Computed values

Compound & System & Functional & Remark & Mean bond length ⟨r⟩ of the stretching bonds [angstrom] & Longitudinal interatomic force constant (Cartesian IFC) of the bond [eV/Å²] & Band composition (share of the assigned motion) [%] \\
\hline
a-SiO$_{2}$ (4.1 OH/nm²) & band of the antisymmetric C-H stretch of CH2 bonded to C and N (mixed with the symmetric C-H stretch of CH3 bonded to C; the higher in wavenumber of 2 such; one mode per cell) at the reacting site before the step (O)2Hf(NEtMe)2* + H2O → (O)2Hf(NEtMe)(OH)* + HNEtMe (earlier: Hf(NEtMe)4 binds at O-H and loses NEtMe as HNEtMe, then the grafted group loses NEtMe as HNEtMe to another O-H), 1.5 nm² cell & r2SCAN+rVV10 & one small patch, and a learned potential made the glass & 1.098 & 28.2 & 70 \\